Ta4N5 [I4/m, No. 87], F trapped at a vacancy of Ta, F next to 2 Ta and 3 N by r²SCAN -> closest F-Ta contact 2.09 Å, closest F-N contact 2.17 Å, distance from F to the nearest ideal Ta lattice site (vacant) 0.77 Å
Ta5N6 [P63/mcm], F migration by the interstitial mechanism, at the highest saddle for diffusion along [001], F next to 3 Ta and 6 N by r²SCAN (remark: the real crystal is probably full of vacancies, unlike this ideal one) -> closest F-Ta contact 1.91 Å, closest F-N contact 2.31 Å, distance from F to the nearest ideal Ta lattice site 1.68 Å, site-to-site distance d for the F jump 5.35 Å